Calculated properties

1. bulk ZnO (P63mc) in which titanium occupies 6.25% of the zinc positions (impurity density 2.6×10²¹ cm⁻³), periodic array of neutral dopants, at the undoped r2SCAN lattice, a competing form, site symmetry 3m: r²SCAN (remark: not checked against measurements) energy relative to the preferred form with site symmetry m 0.12 eV, average distance from Ti to its nearest neighbors 1.946 Å, smallest first-neighbour distance around titanium 1.944 Å, d_max(Ti–NN) 1.950 Å, deviation of the titanium position from the ideal site 0.06 Å, M_tot per dopant 1.06 μ_B
2. 4H-SiC (P63mc) with S on 1.56% of the C sites (7.6×10²⁰ cm⁻³), periodic array of neutral dopants, site beside 4 Si (hexagonal), at the undoped r2SCAN lattice, second-lowest competing form, moved to the site beside 4 Si (quasi-cubic), site symmetry 3m: r²SCAN (remark: not checked against measurements) energy relative to the preferred form with site symmetry m 0.23 eV, average distance from S to its nearest neighbors 2.204 Å, smallest first-neighbour distance around sulfur 2.190 Å, d_max(S–NN) 2.209 Å, deviation of the sulfur position from the ideal site 0.00 Å